Calculated properties

DFT (r2SCAN) predicts that trigonal Y6Al2SiS14 in P3 has a K/μ of 2.03, a P-wave velocity V_P of 5.51 km/s, a shear wave velocity of 3.01 km/s, an average sound speed v_avg of 3.35 km/s, a T_D of 362 K and a minimum lattice thermal conductivity κ_min of 0.84 W/mK. r2SCAN+rVV10 predicts that Ti5S8 in Pm (remark: metallic, and in good metals electrons carry most of the heat) has a K/μ of 1.77, a P-wave velocity V_P of 5.21 km/s, a shear wave velocity of 2.96 km/s, an average sound speed v_avg of 3.29 km/s, a T_D of 373 K and a minimum lattice thermal conductivity κ_min of 0.90 W/mK.